[rev-vdW-DF2 with spin-orbit coupling] 5-layer stack of BN in Ab Bc Ca Bc Ca stacking, sites labeled bottom to top, uppercase for anions and lowercase for cations (remark: not checked against measurements): difference in mean electrostatic potential at the atomic sites (layer 2 minus layer 1, counted from the bottom) = 163.1 mV, difference in mean electrostatic potential at the atomic sites (layer 3 minus layer 2, counted from the bottom) = 137.2 mV, difference in mean electrostatic potential at the atomic sites (layer 4 minus layer 3, counted from the bottom) = -131.9 mV, difference in mean electrostatic potential at the atomic sites (layer 5 minus layer 4, counted from the bottom) = 102.9 mV
[rev-vdW-DF2 with spin-orbit coupling] 4-layer stack of H-MoTe2 in AbA BaB AcA CaC stacking, sites labeled bottom to top, uppercase for anions and lowercase for cations (remark: not checked against measurements): difference in mean electrostatic potential at the atomic sites (layer 2 minus layer 1, counted from the bottom) = 6.5 mV, difference in mean electrostatic potential at the atomic sites (layer 3 minus layer 2, counted from the bottom) = -55.2 mV, difference in mean electrostatic potential at the atomic sites (layer 4 minus layer 3, counted from the bottom) = -10.1 mV
[DFT-LDA] a 5-layer stack of WS2 in AbA CaC AcA CaC AcA stacking, sites lettered from the bottom, anions in capitals (remark: not checked against measurements): difference in mean electrostatic potential at the atomic sites (layer 2 minus layer 1, counted from the bottom) = 89.4 mV, difference in mean electrostatic potential at the atomic sites (layer 3 minus layer 2, counted from the bottom) = -0.3 mV, difference in mean electrostatic potential at the atomic sites (layer 4 minus layer 3, counted from the bottom) = 0.1 mV, difference in mean electrostatic potential at the atomic sites (layer 5 minus layer 4, counted from the bottom) = -11.9 mV
[rev-vdW-DF2] 3-layer stack of MoSi2N4 in AbBcBbA BcCaCcB CaAbAaC stacking, sites labeled bottom to top, uppercase for anions and lowercase for cations (remark: not checked against measurements): difference in mean electrostatic potential at the atomic sites (layer 2 minus layer 1, counted from the bottom) = 136.8 mV, difference in mean electrostatic potential at the atomic sites (layer 3 minus layer 2, counted from the bottom) = 131.7 mV
[rev-vdW-DF2] 3-layer stack of GaS in AbbA BccB AbbA stacking, sites labeled bottom to top, uppercase for anions and lowercase for cations (remark: not checked against measurements): difference in mean electrostatic potential at the atomic sites (layer 2 minus layer 1, counted from the bottom) = -9.6 mV, difference in mean electrostatic potential at the atomic sites (layer 3 minus layer 2, counted from the bottom) = 9.6 mV
[HSE06 on r2SCAN+rVV10 geometries] a 4-layer stack of MoS2 in AbA BaB AbA BaB stacking, sites lettered from the bottom, anions in capitals (remark: not checked against measurements): difference in mean electrostatic potential at the atomic sites (layer 2 minus layer 1, counted from the bottom) = 6.4 mV, difference in mean electrostatic potential at the atomic sites (layer 3 minus layer 2, counted from the bottom) = 0.0 mV, difference in mean electrostatic potential at the atomic sites (layer 4 minus layer 3, counted from the bottom) = -6.4 mV
[r2SCAN+rVV10] 5-layer stack of WSe2 in AbA BcB CaC BcB CbC stacking, sites labeled bottom to top, uppercase for anions and lowercase for cations (remark: not checked against measurements): difference in mean electrostatic potential at the atomic sites (layer 2 minus layer 1, counted from the bottom) = -40.1 mV, number of electrons transferred per unit area from layer 1 to layer 2 above it = 1.34 ×10¹² cm⁻², difference in mean electrostatic potential at the atomic sites (layer 3 minus layer 2, counted from the bottom) = -47.1 mV, number of electrons transferred per unit area from layer 2 to layer 3 above it = 1.45 ×10¹² cm⁻², difference in mean electrostatic potential at the atomic sites (layer 4 minus layer 3, counted from the bottom) = 46.4 mV, number of electrons transferred per unit area from layer 3 to layer 4 above it = -1.46 ×10¹² cm⁻²
[HSE06 on r2SCAN+rVV10 geometries] 3-layer MoSe₂ with AbA BcB CaC stacking, sites labeled bottom to top, uppercase for anions and lowercase for cations (remark: not checked against measurements): difference in mean electrostatic potential at the atomic sites (layer 2 minus layer 1, counted from the bottom) = -38.8 mV, difference in mean electrostatic potential at the atomic sites (layer 3 minus layer 2, counted from the bottom) = -54.1 mV